Calculated properties

Q: What does r2SCAN+rVV10 give for a shorted capacitor of polar (Pca21) HfO2 (001) between Ti-ended TiN(111) electrodes (8 cation planes thick, rock-salt TiN strained to fit the film, abrupt single-domain model, polarization counted from cubic fluorite, with 1 O added for each outermost cation at its top interface, polarized toward the top interface) (remark: not checked against measurements; includes any change in the interface's reconstruction)?
A: The ΔE vs. stoichiometric interface (ref. O2, 0 K, no correction) is -5.57 eV per O added.

Task: estimate the RPBE on r2SCAN+rVV10 geometries result for a wurtzite-phase Al0.67Sc0.33N(0001) layer between two molybdenum (110) contacts held at the same potential (8 cation planes thick, ordered alloy with zigzag chains of the rarer cation, bcc Mo strained to fit the film, single domain, with 1/3 O added for each outermost cation at its top interface, polarized toward the top interface) (remark: not checked against measurements; an interface reacted; includes any change in the interface's reconstruction).
Answer: ΔE vs. stoichiometric interface (ref. O2, 0 K, no correction) -3.81 eV per O added